Computed values

Crystal & Space group & Theory & Result & measured \\
\hline
lutetium aluminum oxide (Lu$_3$AlO$_6$) & Cmc2$_1$ & DFT-PBE & theoretical density 8.51 g/cc; signed distance to the hull of all other phases (positive above) 32 meV per atom; cohesion energy 6.84 eV atom⁻¹ & - \\
MoO(OH)$_3$ & P1 & r2SCAN+U+rVV10 & theoretical density 3.57 g/cc; signed distance to the hull of all other phases (positive above) 110 meV per atom & - \\
BaGe$_2$S$_5$ & P31m & r2SCAN+rVV10 & theoretical density 3.81 g/cc; signed distance to the hull of all other phases (positive above) 32 meV per atom; cohesion energy 4.19 eV atom⁻¹ & BaGe2S5 (cubic, Fd-3m): density = 3.55 g/cm³ (calculated from X-ray cell) \\
sodium cadmium sulfide (Na$_2$CdS$_2$) & C2/m & DFT (r2SCAN) & theoretical density 3.20 g/cc; cohesion energy 2.83 eV atom⁻¹ & - \\